Computed values

| Formula | Space group | System | Method | Remark | Result |
|---|---|---|---|---|---|
| AlScSr2Se5 | #36 | conduction electrons | HSE06+SOC | - | highest power factor over relaxation time (300 K) 4.4 ×10¹⁰ W/(m K² s); highest power factor over relaxation time (600 K) 11 ×10¹⁰ W/(m K² s); highest power factor over relaxation time (900 K) 17 ×10¹⁰ W/(m K² s) |
| GaSiAsSe | #156 | - | r2SCAN and r2SCAN+rVV10 | - | highest polar longitudinal frequency 450 cm-1 |
| Sc2Rh5GaB2 | P4/mbm | holes | r2SCAN+SOC | The undoped crystal's own electrons and holes change the coefficient by 10 μV/K or more up to 10²¹ per cm³ at 300 K, up to 10²¹ at 600 K and up to 10²¹ at 900 K, and the second set's often at heavier doping and lower temperature too. Those values hang on the overlap, and on giving electrons and holes the same relaxation time. r2SCAN can close a real gap. HSE06 gives these bands no gap | highest power factor over relaxation time (300 K) 7.0 ×10¹⁰ W/(m K² s); highest power factor over relaxation time (600 K) 16 ×10¹⁰ W/(m K² s); highest power factor over relaxation time (900 K) 17 ×10¹⁰ W/(m K² s) |
| FeTeO3F | #14 | at 600 kelvin | r2SCAN+U | - | frequency below which heat is carried in 100 nm grains (50%) 61 cm-1; frequency below which heat is carried in 100 nm grains (90%) 236 cm-1 |
| HoK3Si2O7 | #193 | - | r2SCAN meta-GGA | - | rms displacement along one axis at 0 K (K) 0.061 Å; rms displacement along one axis at 0 K (Ho) 0.030 Å; rms displacement along one axis at 0 K (Si) 0.041 Å; rms displacement along one axis at 0 K (O) 0.062 Å |
| VMgLiO4 | #63 | holes | r2SCAN+SOC | - | highest power factor over relaxation time (with a coefficient of at least 100 microvolt per K, 300 K) 12 ×10¹⁰ W/(m K² s) |
| A15 SnTa3 | - | - | r2SCAN meta-GGA | - | phonon energy below which half of the resistivity at 77 K lies 9.2 meV |
| Heusler ScPd2In | Fm-3m | - | r2SCAN meta-GGA | - | phonon energy below which half of the resistivity at 77 K lies 8.3 meV |
| HgGeS | #156 | holes | r2SCAN+SOC | The undoped crystal's own electrons and holes change the coefficient by 10 μV/K or more up to 10¹⁸ per cm³ at 600 K and up to 10¹⁹ at 900 K, and the second set's often at heavier doping and lower temperature too. Those values hang on the gap, and on giving electrons and holes the same relaxation time. r2SCAN usually makes a gap too narrow. HSE06 gives these bands a gap of 0.94 eV | Seebeck coefficient at 300 K (doping 1e+18 per cm³) 576 μV/K; Seebeck coefficient at 300 K (doping 1e+19 per cm³) 378 μV/K; Seebeck coefficient at 300 K (doping 1e+20 per cm³) 182 μV/K; Seebeck coefficient at 300 K (doping 1e+21 per cm³) 56 μV/K |
| AlGaAg2S4 | #82 | - | r2SCAN meta-GGA | - | rms displacement at 298 K (Ag, c) 0.176 Å; rms displacement at 298 K (Ag, perpendicular to c) 0.160 Å; rms displacement at 298 K (Ga, c) 0.104 Å; rms displacement at 298 K (Ga, perpendicular to c) 0.103 Å; rms displacement at 298 K (Al, c) 0.102 Å; rms displacement at 298 K (Al, perpendicular to c) 0.101 Å |
| TiFeCoAl | F-43m | at 300 K | r2SCAN meta-GGA | - | lattice thermal conductivity 72 W/(m K); isotopically pure lattice thermal conductivity 83 W/(m K); lattice thermal conductivity in 100 nm grains 40 W/(m K); lattice thermal diffusivity 24 mm²/s; isochoric heat capacity 2.98 MJ/(m³ K); heat capacity weighted anharmonic linewidth percent of frequency 0.16 |
| AlCoBi2O6 | #146 | - | r2SCAN+U | - | highest polar longitudinal frequency 719 cm-1 |